r²SCAN run on a-InGaZnO4 at a low density of 4.75 g/cm³, H atom (neighbours Ga at 1.64 Å (which has 3 O), In at 2.00 Å (4 O); nearest O at 2.61 and 2.70 Å) at an O vacancy holding two H (charge +1; as two H on metals; the missing O was bonded to 2 In and 1 Ga; nearest metals Ga at 1.7 Å, In at 2.0 Å, In at 2.4 Å, Ga at 3.3 Å and Zn at 3.9 Å) (remark: a learned potential made the glass; the structure isn't a minimum in HSE06; this form is never the stable one in HSE06) finished: s-orbital spin population in the atom's PAW sphere = 0.005 electrons